First-principles data

compound; symmetry; system; theory; E_vac − EF [eV]
orthorhombic Zn4SrGe2(010) surface; Cmmm; -; r²SCAN; 2.26
cubic perovskite FeSrO3(211) surface; -; -; r²SCAN; 5.27
TiW2Ge6; C222; (100) surface; r²SCAN; 4.27
monoclinic AgMg8Li3(221) surface; C2/m; -; r²SCAN; 3.84
cementite (Fe3C); -; (121) slab; r²SCAN; 4.42
Hf2Ni2P3; C2/m; (001) surface, no spin; r²SCAN; 3.19
La4Cu; I4/m; (310) surface; r²SCAN; 3.03
rutile IrO2(310) surface; -; -; r²SCAN; 5.81
monoclinic InAsTe3(101) surface; P21/m; -; r²SCAN; 4.71
Fe2Ni; Cmcm; (021) surface; r²SCAN; 3.97
cubic AuSb(210) surface; Fm-3m; -; r²SCAN; 4.65
monoclinic RuLaGe2(111) surface; P21/m; -; r²SCAN; 3.88
Pd4AuIn3; P4/mmm; (201) surface; r2SCAN+rVV10; 4.52
monoclinic ZrSc3N3(31-2) surface; C2/m; -; r²SCAN; 2.55
rhombohedral ZnNi4Ti3(0001) surface; R-3m; -; r²SCAN; 4.63
hexagonal Cu5Ca(20-21) surface; P6/mmm; -; r²SCAN; 3.61
orthorhombic NiYO3(001) surface; Pnma; -; r²SCAN; 5.54
Zr2RhCu; P21/m; (100) surface; r2SCAN+rVV10; 3.80
tetragonal Pt4Si(112) surface; P4/nmm; -; r2SCAN+rVV10; 5.49
Ti2SiC; P63/mmc; (10-12) surface; r²SCAN; 3.33
tetragonal Pt2Ge(101) surface; I4/mmm; -; r²SCAN; 5.06
trigonal In2Se(01-12) surface; P-3m1; -; r2SCAN+rVV10; 3.83
tetragonal AuMg2(312) surface; I4/mcm; -; r²SCAN; 3.85
tetragonal Ru2CaGe2(001) surface; I4/mmm; -; r²SCAN; 2.51